Calculated properties

When a C atom (in a molecule with no bond to the surface; bonded to 3 H and N; one of 6 alike) of intact adsorbed HfCp(NMe2)3 on α-cristobalite SiO₂(101) surface with 4.9 single silanol groups per nm² (coverage 0.61 per nm²) is calculated with r2SCAN ΔSCF on r2SCAN+rVV10 geometries (remark: its lab check passed, but had no case like this), the BE(C 1s) relative to E_vac of the surface prior to adsorption (single-line experimental calibration) is 291.36 eV.
When a C atom (bonded to H, O and 2 C) of intact adsorbed iPrOH on bare Ir(111) (coverage 0.98 per nm²) is calculated with PBEsol ΔSCF on r2SCAN+rVV10 geometries, the C 1s core-level binding energy (CLBE, Fermi-level reference, aligned to one measured peak) is 285.93 eV.
When a C atom (bonded to 3 H and B; C-B 1.64 Å) of intact adsorbed BMe3 on Ru(0001), with a quarter layer of O in hcp hollows (2×2) (coverage 0.99 per nm²) is calculated with RPBE ΔSCF on r2SCAN+rVV10 geometries (remark: its lab check passed, but had no case like this), the C 1s core-level binding energy (CLBE, Fermi-level reference, aligned to one measured peak) is 282.73 eV.
When a C atom (in C10H14IrO4; bonded to O and 2 C; C-O 1.28 Å, C-C 1.40 to 1.50 Å; one of 2 alike) of the adsorbed product of the step O-H* + Ir(acac)3 → O-Ir(acac)2* + Hacac on hydroxylated α-Al2O3(0001), with 15.3 bridging OH per nm² (coverage 0.73 per nm²) is calculated with PBEsol ΔSCF on r2SCAN+rVV10 geometries (remark: its lab check passed, but had no case like this; the product may have lower forms; less sure, as electrons probably drifted into a level that the hole pulls down), the BE(C 1s) relative to E_vac of the surface prior to adsorption (single-line experimental calibration) is 290.69 eV.
We ran r2SCAN ΔSCF on r2SCAN+rVV10 geometries on a C atom (bonded to 2 C and S) of intact adsorbed PhSH on (110) surface of molybdenum with a 2×1 superstructure of oxygen in threefold hollows at half-monolayer coverage (coverage 0.89 per nm²) (remark: its lab check passed, but had no case like this) and found that its C 1s core-level binding energy (CLBE, Fermi-level reference, aligned to one measured peak) is 285.11 eV.
When a C atom (in C6H6N; bonded to N and 2 C) of the adsorbed product of the step OH* + aniline → NHPh* + H2O on hydroxylated monoclinic ZrO2(-111), with 4.5 bridging OH per nm² (coverage 0.75 per nm²) is calculated with PBEsol ΔSCF on r2SCAN+rVV10 geometries (remark: its lab check passed, but had no case like this; the product may have lower forms), the BE(C 1s) relative to E_vac of the surface prior to adsorption (single-line experimental calibration) is 290.02 eV.
We ran PBEsol ΔSCF on r2SCAN+rVV10 geometries on a C atom (bonded to 3 H and Si; one of 2 alike) of intact adsorbed SiMe2(NMe2)2 on bare m-HfO₂(1̄11) surface (coverage 0.76 per nm²) (remark: its lab check passed, but had no case like this; at best metastable, as a reacted form is lower) and found that its BE(C 1s) relative to E_vac of the surface prior to adsorption (single-line experimental calibration) is 289.60 eV.
When a C atom (bonded to 2 C and N, and to Rh of the surface) of intact adsorbed aniline on bare Rh(111) (coverage 1.01 per nm²) is calculated with r2SCAN ΔSCF on r2SCAN+rVV10 geometries (remark: its lab check passed, but had no case like this), the C 1s core-level binding energy (CLBE, Fermi-level reference, aligned to one measured peak) is 285.71 eV.